Simulation summary

Crystal; Space group; Case; Functional; Remark; Minimum optical phonon frequency ω_min at the Γ point (imaginary modes negative) [1/cm]
scandium bismuth iron oxide (ScBi2FeO6); R3; +1.5% axial strain in the [0001] direction; PBEsol; not the ground state; 82.30
fluorite CdF2; Fm-3m; -; PBE; -; 194.7
ordered Cd0.5Zn0.5Cl2; -; two-dimensional crystal, both in-plane lattice constants changed by +1%; PET-OMat-S (machine-learned potential); -; 51.92
CSiW2; R-3m; -; PET-OMAD-S (machine-learned potential); -; 92.80